DFT results

Cu3Zn2 in R-3m / DFT (PBE) / mass density 8.197 g/cm^3 / mean NN distance 2.588 Å / a-axis lattice constant 2.645 Å / c 32.23 Å / avg. NN distance at the Cu site (12 neighbors) 2.614 Å
TiWTe8 in P422, #89 / DFT (PBEsol) / mass density 7.428 g/cm^3 / mean NN distance 2.816 Å / a-axis lattice constant 6.447 Å / c 6.738 Å / avg. NN distance at the Ti site (8 neighbors) 2.853 Å
Au4NI in I-4m2 / DFT (r2SCAN) / mass density 12.88 g/cm^3 / mean NN distance 2.239 Å / a-axis lattice constant 7.307 Å / c 4.486 Å / avg. NN distance at the I site (4 neighbors) 2.854 Å
HfZrSi2 in Cmmm, #65 / DFT (PBE) / mass density 7.526 g/cm^3 / mean NN distance 2.728 Å / a-axis lattice constant 3.913 Å / lattice parameter b 4.816 Å / c 7.631 Å / avg. NN distance at the Zr site (12 neighbors) 2.975 Å